Simulation summary

Crystal	Case	Theory	Remark	Result
cyclo[C(CHCH3)CHCHCHCHCH]* → cyclo[C(CHCH2)CHCHCHCHCH]* + H* on Ru(0001)	-	rev-vdW-DF2	not checked against measurements	ΔrE for separately adsorbed species -0.36 eV
methylated a-SiO2 (SiOCH model) with 2.8 Si-CH3 and 1.4 OH per nm²	reaction O-H* + Si3H8 → O-SiH(SiH3)2* + H2, 1.45 nm² cell	optB88-vdW//r²SCAN+rVV10	not checked against measurements; one patch of a glass that a learned potential made; the slab may have a lower form	reaction energy from the separated reactants to the adsorbed products -1.27 eV; reaction energy between isolated reactants and isolated products -1.18 eV; E_des of the gaseous product 0.09 eV
surface decomposition of Mo(CH2CHCH2)* to Mo* + CH2CHCH2* over Mo(111)	-	r²SCAN+rVV10//rev-vdW-DF2	this method puts whole depositions too far uphill	ΔrE for separately adsorbed species 0.36 eV
the reaction Rh(PF3)4* → Rh(PF3)3* + PF3* on Rh(111)	-	r²SCAN+rVV10//rev-vdW-DF2	this method puts whole depositions too far uphill; a bond is so stretched that an adsorbate may be little more than its pieces; the slab's lower magnetic state isn't used	ΔrE for separately adsorbed species -1.52 eV
amorphous Al2O3 with 7.2 OH per nm²	reaction O-[C3H9Si]* + AlMe2(OiPr) → O-AlMe(OiPr)* + [C3H9Si]Me (AlMe2(OiPr) = isopropoxodimethylaluminium) at a full inhibitor layer of (dimethylamino)trimethylsilane (bound by SiMe3(NMe2) + H* → SiC3H9* + C2H7N; 2.7 per nm²), less one molecule per cell,, 1.11 nm² cell	r²SCAN+rVV10	not checked against measurements; one patch of a glass that a learned potential made; the slab has a lower form	reaction energy from the separated reactants to the adsorbed products -1.09 eV; reaction energy between isolated reactants and isolated products -0.58 eV
H-terminated Si(100)-(2×1) (one H per dimer atom)	etch step (*Si)SiBr3 → *SiBr + SiBr2(g) (SiBr2 leaving; once the site has reacted with 2 HBr), 1.18 nm² cell	RPBE//r²SCAN+rVV10	r2SCAN+rVV10 missed its lab check on desorption; may include the relief of strain in an etched pit	reaction energy ΔE with the products at infinite separation 0.49 eV; desorption energy E_des of the volatile product -0.18 eV
reaction N2H4* → 2 NH2* on Ir(111) precovered with 1.9 (MeCp) per nm²	1.61 nm² cell	r²SCAN+rVV10//rev-vdW-DF2	not checked against measurements	ΔrE for separately adsorbed species -1.17 eV